crystal & system & method & remark & result \\
\hline
bond scission of adsorbed AlH3Br that gives AlH2Br* and H* on molybdenum (110) & - & RPBE//rev-vdW-DF2 & a bond is so stretched that an adsorbate may be little more than its pieces & energy barrier for the surface reaction from the adsorbed initial state 0.06 eV \\
the reaction WOCl3* → WOCl2* + Cl* on W(110) & - & optB88-vdW//rev-vdW-DF2 & the same calculation in rev-vdW-DF2 missed its lab check; further bonds break past the saddle & energy barrier for the surface reaction from the adsorbed initial state 0.27 eV \\
bond scission of adsorbed SiH2F that gives SiHF* and H* on ruthenium (0001) & - & optB88-vdW//rev-vdW-DF2 & the same calculation in rev-vdW-DF2 missed its lab check & energy barrier for the surface reaction from the adsorbed initial state 0.01 eV \\
the reaction Rh(C2H4)2(acac)* → Rh(C2H4)(acac)* + C2H4* on Rh(211) & acac: acetylacetonate & r²SCAN+rVV10//rev-vdW-DF2 & the same calculation in rev-vdW-DF2 missed its lab check; DFT didn't follow the whole path; the slab's lower magnetic state isn't used & energy barrier for the surface reaction from the adsorbed initial state 0.37 eV; apparent activation barrier, referenced to the gas-phase reactant -3.01 eV \\
*CH2CH → *C2H2 + *H on the Co/Si-terminated CoSi(100) facet & - & optB88-vdW//rev-vdW-DF2 & the same calculation in rev-vdW-DF2 missed its lab check & energy barrier for the surface reaction from the adsorbed initial state 1.57 eV \\
the reaction CH2NH* → CH2N* + H* on Si-terminated HfSi(210) (axes b < c < a) & - & RPBE//rev-vdW-DF2 & - & energy barrier for the surface reaction from the adsorbed initial state 1.12 eV; apparent activation barrier, referenced to the gas-phase reactant 0.07 eV \\
AlH(Me-amd)* → AlH* + Me-amd* over Cu(111) & Me-amd: N,N'-dimethylacetamidinate & rev-vdW-DF2 & this method missed its lab check; DFT didn't follow the whole path & energy barrier for the surface reaction from the adsorbed initial state 1.19 eV \\
surface reaction MoNBr(ads) → MoN(ads) + Br(ads) on the Mo/N-terminated (001) plane of β-Mo2N & - & rev-vdW-DF2 & this method missed its lab check; the saddle has no imaginary mode on a rigid slab & energy barrier for the surface reaction from the adsorbed initial state 0.65 eV \\
the reaction Ir(CH2CHCH2)(CH2CHCH)* → Ir(CH2CHCH2)* + CH2CHCH* on Ir(211) & - & optB88-vdW//rev-vdW-DF2 & the same calculation in rev-vdW-DF2 missed its lab check & energy barrier for the surface reaction from the adsorbed initial state 0.47 eV \\
breakdown of Al(CH3)2F already adsorbed on Al/Ir-terminated IrAl(110) into Al(CH3)F* and CH3* & - & rev-vdW-DF2 & this method missed its lab check & energy barrier for the surface reaction from the adsorbed initial state 0.23 eV; apparent activation barrier, referenced to the gas-phase reactant -1.82 eV \\
SiI3OC(CH3)(CHC(CH3)(O))_ad → acac_ad + SiI3_ad on CoSi2(111) (Si termination) & acac: acetylacetonate & RPBE//rev-vdW-DF2 & a lower, chelated state may have been missed; only an estimate, as no saddle converged; the reactant is unbound in this method, so this means little & energy barrier for the surface reaction from the adsorbed initial state 0.92 eV \\
breakdown of Hf(HCl)NCl2 already adsorbed on Hf/N-terminated HfN(100) into HfNCl2* and HCl* & - & RPBE//rev-vdW-DF2 & freeing the products takes more than this barrier; a reactant or product has no intact minimum & energy barrier for the surface reaction from the adsorbed initial state 0.00 eV \\
dissociation of adsorbed CH3NH2 into CH3NH* and H* on Al-terminated RuAl(100) & - & optB88-vdW//rev-vdW-DF2 & the same calculation in rev-vdW-DF2 missed its lab check; the program warned about an electronic state & energy barrier for the surface reaction from the adsorbed initial state 1.02 eV \\
surface reaction SiIN(C(CH3)(NCH3))(CH3)(ads) → SiN(C(CH3)(NCH3))(CH3)(ads) + I(ads) on IrSi(011) with Si termination (lattice parameters b < a < c) & - & r²SCAN+rVV10//rev-vdW-DF2 & the same calculation in rev-vdW-DF2 missed its lab check & energy barrier for the surface reaction from the adsorbed initial state 0.54 eV \\
the reaction H2* → 2 H* on Si-terminated ZrSi2(021) (axes c < a < b) & - & rev-vdW-DF2 & this method missed its lab check & energy barrier for the surface reaction from the adsorbed initial state 0.32 eV; apparent activation barrier, referenced to the gas-phase reactant 0.18 eV \\
CH2CH* → CH2* + CH* over the Si-terminated (011) facet of RhSi (MnP-type structure, b < a < c) & - & r²SCAN+rVV10//rev-vdW-DF2 & the same calculation in rev-vdW-DF2 missed its lab check & energy barrier for the surface reaction from the adsorbed initial state 1.60 eV \\
the reaction CH2CH* → CH2* + CH* on Si-terminated tetragonal MoSi2(112) & - & optB88-vdW//rev-vdW-DF2 & the same calculation in rev-vdW-DF2 missed its lab check; the surface itself rearranges & energy barrier for the surface reaction from the adsorbed initial state 0.77 eV \\
dissociation of adsorbed SiF3I into SiF3* and I* on Si-terminated Mo3Si(110) & - & RPBE//rev-vdW-DF2 & the reactant is unbound in this method, so this means little & energy barrier for the surface reaction from the adsorbed initial state 0.27 eV \\
dissociation step *CHC → *CH + *C on the Al-terminated (110) facet of Al3Ta & - & RPBE//rev-vdW-DF2 & the saddle has no imaginary mode on a rigid slab & energy barrier for the surface reaction from the adsorbed initial state 1.28 eV \\
Pt(CH3)(CO)2* decomposition to Pt(CO)2* + CH3* on an Si-terminated PtSi(011) slab with axes labelled so that b < a < c & - & r²SCAN+rVV10//rev-vdW-DF2 & the same calculation in rev-vdW-DF2 missed its lab check & energy barrier for the surface reaction from the adsorbed initial state 0.06 eV \\
*CH3CCH3 → *CH3CCH2 + *H on the N/Ti-terminated TiN(100) facet & - & optB88-vdW//rev-vdW-DF2 & the same calculation in rev-vdW-DF2 missed its lab check & energy barrier for the surface reaction from the adsorbed initial state 0.99 eV \\
Ti(CH3CH(CH2)CH3)I3* → TiI3* + CH3CH(CH2)CH3* on the Al-terminated γ-TiAl(110) surface & - & optB88-vdW//rev-vdW-DF2 & the same calculation in rev-vdW-DF2 missed its lab check & energy barrier for the surface reaction from the adsorbed initial state 0.34 eV \\
the reaction CH3CH2C(O)CHCHCHCH* → CH3CHC(O)CHCHCHCH* + H* on Ni(111) & - & RPBE//rev-vdW-DF2 & - & energy barrier for the surface reaction from the adsorbed initial state 0.56 eV \\
*AlCl3 → *AlCl2 + *Cl on the Al/Rh-terminated RhAl(110) facet & - & optB88-vdW//rev-vdW-DF2 & the same calculation in rev-vdW-DF2 missed its lab check; it probably has a faster way to split & energy barrier for the surface reaction from the adsorbed initial state 0.02 eV; apparent activation barrier, referenced to the gas-phase reactant -1.92 eV \\